* Ca2ZnP (space group #38): r2SCAN imaginary part of the interband dielectric function at 0.5 eV 2.6, imaginary part of the interband dielectric function at 0.75 eV 2.2, imaginary part of the interband dielectric function at 1 eV 2.6, imaginary part of the interband dielectric function at 1.25 eV 3.7, imaginary part of the interband dielectric function at 1.5 eV 4.4, imaginary part of the interband dielectric function at 2 eV 9.2
* BiBO3 (space group #160): r2SCAN average net Bader charge per Bi atom 2.06 e, average net Bader charge per B atom 2.42 e, average net Bader charge per O atom -1.49 e